NaZn2GaO4 (space group #121), ε_biax = +2% in the (110) plane | PBEsol | static dielectric constant: 8
AgRuGa (space group #47) | LDA (VWN) (remark: doubtful) | mean Fermi velocity: 5.127 10⁵ m/s
TiP2O6F2 (space group P-3) | SevenNet-l3i5+D3(BJ) (machine-learned potential) (remark: without LO-TO splitting) | highest zone-center phonon frequency: 1096 cm⁻¹
In2AlN3 (space group P-3m1), -2.4% biaxial strain in the (0001) plane | r2SCAN | energy relative to the unstrained cell: 21.19 meV/atom | mean in-plane stress, positive in tension: -12.86 GPa
W2PtAg (space group #38) | PBEsol | bulk modulus: 256 GPa
KBa2SbO (space group #123) | MS1 | formation energy: -1.6 eV per atom
Cu2SnSiS4 (space group #121) | HSE06 | mean electron effective mass: 0.57 electron masses
PtSnS4 (space group #12) | PET-OMAD-S+D3(BJ) (machine-learned potential) | volume: 19 Å³ per atom
Ga3AlSbN3 (space group Pm) | HSE06 | density of states within about 0.2 eV of the Fermi level: 0.138 states/eV per atom
K2PF5 (space group #107) | r2SCAN+D3(BJ) (remark: without LO-TO splitting) | highest zone-center phonon frequency: 721 cm⁻¹
TiFeCoGa (space group F-43m), on the lattice of TiFeCoAl | LDA | net magnetic moment: 0.0 μB per atom
GaAl4As2N3 (space group #5) | PET-OMAD-S (machine-learned potential) | elastic Debye temperature: 562.3 K